First-principles data

When Mg 2p3/2 core-level photoemission in wurtzite MgTe (P6$_{3}$mc) is calculated with HSE06, the E$_{B}$ measured from E$_{VBM}$ is 49.31 eV.